Zn2SiO4 in Pbca by r2SCAN → modulus of elasticity in shear 45 GPa, modulus of elasticity 121 GPa
InSb(P2O7)2 in Pna21, #33 by r2SCAN → electronic contribution to the dielectric constant from r2SCAN 2.75
Ta3NbW in I4mm, spin-orbit: if heavy by Eliashberg theory (on r²SCAN's linear response, with PBEsol's spin-orbit correction) → intrinsic coherence length ξ_0 83 nm, r2SCAN pairing gap variation over the Fermi surface, with spin-orbit correction if any 35 %, λ⟨ω²⟩ (r2SCAN, with any SOC correction) 204 meV²
AsSe2 in P21, #4 by AMSET without the carriers' screening of phonons (r²SCAN's bands fitted to HSE06's, with spin-orbit coupling) → S (AMSET, n_e = 10¹⁹ cm⁻³, T = 600 K) -366 uV/K, polar optical phonon scattering rate of electrons in the pure crystal at 600 K 110.3 per ps, Fröhlich scattering fraction for electrons in the impurity-free crystal at 600 K 90 %
Cu2BeSiTe4 in I-42m, #121 by HSEsol → calculated smallest direct band-gap energy E_g,dir 1.12 eV, calculated E_g (with SOC) 0.64 eV, ρ_calc 5.72 g/cm3, energy above the convex hull of competing phases 16 meV/atom
tristrontium diphosphide in I-42d, #122 by r2SCAN → modulus of elasticity in shear 23 GPa, modulus of elasticity 56 GPa
CoCu3Al4 in P4/mmm, #123, (110) surface plane by r2SCAN → workfunction 4.66 eV
HfFeGe in P-62m by r2SCAN → ρ_calc 10.93 g/cm3, energy above the convex hull of competing phases 20 meV/atom, cohesive energy 5.54 eV atom⁻¹, DOS(E_F) 0.43 per eV per atom
RbIn5S8 in C2/m by r²SCAN+rVV10 → ρ_calc 4.60 g/cm3, energy above the convex hull of competing phases -4 meV/atom, cohesive energy 3.67 eV atom⁻¹
HoPt7Sb2 in I4/mmm by r2SCAN (remark: 4f moments left out) → net magnetic moment μ 0.00 μ_B/atom
Ni6AlSi in P4/mmm, #123 by r2SCAN → net magnetic moment μ 0.16 μ_B/atom
Zr6Tc5Au in P-3m1, #164 by PBEsol → 300 K nanowire resistivity for a square cross section 8 nm on a side 35.7 μΩ-cm
Tc2Fe3Al3 in Immm, #71 by PBEsol → maximum spin polarization of the phonon-limited current over all directions 0.00 %, unsigned mean current spin polarisation with phonon scattering alone 0.00 %, ρ_el-ph (T = 300 K, lowest-resistivity direction) 52.09 μΩ-cm
BaCuGe in P-6m2, #187, (10-12) surface plane by r2SCAN → surface energy γ 0.75 J/m^2
KEuIrH6 in F-43m by r2SCAN → bulk modulus B_0 39 GPa
chalcostibite-type copper antimony diselenide by r²SCAN+rVV10 → ρ_calc 6.06 g/cm3, energy above the convex hull of competing phases -8 meV/atom, cohesive energy 3.33 eV atom⁻¹